Calculated properties

An O atom (bonded to 1 In and 2 Ga; 2.75 Å from the defect) at an O vacancy (charge +2; the missing O was bonded to 1 In, 2 Ga and 1 Zn; nearest metals In at 2.4 Å, Ga at 2.5 Å, Zn at 2.7 Å, Ga at 2.8 Å and Zn at 3.2 Å) in amorphous InGaZnO_x (In/Ga/Zn molar ratio 1/4/1) was studied in r2SCAN meta-GGA (remark: such values missed their lab check; a learned potential made the glass; includes a lasting rearrangement of the glass; the sign means little, as η is near 1), where its C_Q (e²qQ/h) of ¹⁷O equals 4.80 MHz and its electric-field-gradient (EFG) asymmetry η equals 0.91. Within HSE06 hybrid DFT, a complex of an Al substitutional on Ga and a Zn substitutional on Ga in monoclinic Ga2O3 (charge 0, spin 1/2, on the Ga site with 4 O at a mean 1.84 Å and the Ga site with 6 O at a mean 2.00 Å, about C1 symmetry, nucleus: Ga with 6 O at 1.93 to 2.09 Å, 3.43 Å from the atom with the most spin) is found to have a CQ(⁶⁹Ga) of -14.3 MHz, an EFG asymmetry (Vxx − Vyy)/Vzz of 0.29, a local spin population from Voronoi analysis of -0.002 electrons, a PAW-sphere s spin population of the atom of -0.001 electrons and a net p-electron spin within the atom's projector augmented-wave sphere of -0.002 electrons. Within rev-vdW-DF2, the band of the skeletal bend at Si bonded to three C and three Mo (mixed with the Mo-C stretch of CH3 bonded to Mo and Si; symmetric Mo-Si stretch of Si bonded to three C and three Mo; one mode per cell) at the reacting site after the step SiMe3(NMe2) → SiMe3* + NMe2* on bare (110)-oriented Mo (computational cell 1.1 nm² in area) (remark: such values missed their lab check in r2SCAN+rVV10; the product may have lower forms) is found to have a harmonic vibrational wavenumber ν̃ of 326 cm^-1. Within rev-vdW-DF2 on r2SCAN+rVV10 geometries, the reaction C-C + HBr → C-Br + H-C of one molecule with one C-C bond in amorphous carbon hydrogenated to 36 at.% H (model composition C96H54) (at one 1.58 Å bond picked for a low transition state, with the attacked C bonded to 1 H and 2 C, and the leaving C to 4 C at angles of 91°, 113° and 133° to the bond) (remark: barely checked against measurements; the glass is a bond-switching model; probably about 0.2 eV too low, to judge by coupled cluster on molecules; the highest of 2 saddles) is found to have a relative TS energy ΔETS (w.r.t. the gas-phase reactant and guest-free glass) of 0.24 eV and an activation barrier ΔE‡ referenced to the molecule's most stable precursor state at the bond of 0.74 eV. Within HSE06-D3(BJ)//r2SCAN+rVV10, the reaction O-Ti(OMe)3* + H2O → O-Ti(OH)(OMe)2* + MeOH (co-reactant's ligand exchange; following O-H* + Ti(OMe)4 → O-Ti(OMe)3* + MeOH; the grafted Ti is bonded to one O and one OH of the surface) on (101)-oriented alpha-cristobalite SiO2 with a silanol number of 4.9 OH/nm2 (all single silanols) (simulation box cross-sectional area: 1.63 nm2) is found to have a slab LUMO energy relative to vacuum after the reaction step (any gaseous product removed) of -1.72 eV. Within LC-ωPBE-D3(BJ)/SMD//B3LYP-D4, the aqueous cleavage of the Si-N bond of Si(NH2)2(OH)-N(SiH3)2 (a cluster model of silicon nitride) by two HF (3 further explicit waters, etchant at 1 mol/L, its parts already together, associative path) (remark: this method missed its lab check) is found to have a relative Gibbs energy of the post-reaction complex (25 °C, separated reactants as zero) of -129.3 kJ/mol. Within transition-state theory with Eckart tunneling on r2SCAN-D4//ωB97X-D3(BJ), the homogeneous gas reaction SiH(CH3)3 + NH2 → Si(CH3)3 + NH3 (abstraction route) is found to have a log₁₀ of the second-order rate constant (cm³ molecule⁻¹ s⁻¹) in the infinite-pressure limit at 100 °C of -12.2, a log₁₀ of the second-order rate constant (cm³ molecule⁻¹ s⁻¹) in the infinite-pressure limit at 200 °C of -12.1, a log₁₀ of the second-order rate constant (cm³ molecule⁻¹ s⁻¹) in the infinite-pressure limit at 300 °C of -12.0 and a log₁₀ of the second-order rate constant (cm³ molecule⁻¹ s⁻¹) in the infinite-pressure limit at 400 °C of -12.0. the aqueous cleavage of the Si-O bond of Si(OH)2-O in the ring Si(OH)2O(SiH2O) (a cluster model of strained SiO2) by HO2⁻ (keeping its O-O bond) (3 added explicit waters, c(etchant) = 1 mol/L, along the associative path) was studied in ωB97M-V/SMD//B3LYP-D4 (remark: this method missed its lab check; another of the molecules may react from a side branch more easily), where its gas-phase electronic contribution to ΔG‡ at 25 °C equals 62.9 kJ/mol, its continuum solvation correction ΔΔG_solv to the free-energy barrier at 25 °C equals -20.6 kJ/mol, its ΔZPVE term in ΔG‡ (25 °C) equals -8.2 kJ/mol, its thermal enthalpy correction to ΔG‡ (excluding ZPE) at 25 °C equals -1.6 kJ/mol and its ΔG‡ − ΔH‡ at 25 °C (entropic term, −TΔS‡) equals 3.0 kJ/mol. A vacancy on the O sublattice of baddeleyite (ZrO2) (threefold O site, neutral, 1×10²⁰ cm⁻³, axes labelled a < b < c) was studied in PBEsol (partly with r2SCAN force constants) + T-matrix and Boltzmann transport (remark: the same calculation in r2SCAN missed its lab check; the change in the bonds probably reaches beyond the atoms calculated; the host's anharmonic force constants fit less well than usual; a lower structure may have been missed; this charge state may not be the stable one), where its κph (∥ a, 300 K) equals 9.48 W/(m·K), its lattice thermal conductivity along the b axis at 300 K equals 10.9 W/(m·K) and its phonon thermal conductivity normal to the (001) plane at 300 K equals 8.41 W/(m·K). Li-Ti co-doped wurtzite GaN with 8.33% Li and 16.7% Ti on the cation sites (stress-free, one Ga36Ti8Li4N48 SQS, homogeneous ferroelectric reversal along the path through the layered-hexagonal nonpolar reference) was studied in DFT-LDA (remark: not checked against measurements), where its barrier height for polarization switching equals 268.1 meV per formula unit, its total energy change on polarization reversal with the dopant configuration frozen equals -2.3 meV per formula unit and its half the switched polarization along c equals 133.5 μC/cm². the reaction HCOOH* → COOH* + H* on Rh(211) precovered with 5.6 Cl per nm² (1.07 nm² cell) was studied in RPBE//rev-vdW-DF2 (remark: the layer rearranges into a higher form than its reference, and a lower one may exist; the barrier may be too high, as the path starts above the reactants' lowest state), where its reverse Ea relative to isolated adsorbed products equals 0.57 eV. Within PBEsol on rescaled r2SCAN geometries, one O atom captured by the C monovacancy in trigonal Ta2C (P-3m1, trigonal) (O neighboring 6 Ta, incl. C vacancy formation, μ_O from H2O with H2 as product, μ_C from pure C) (remark: not checked against measurements) is found to have a heat of solution without zero-point correction of 1.16 eV and a solution energy E_sol with r²SCAN ZPE of 0.93 eV.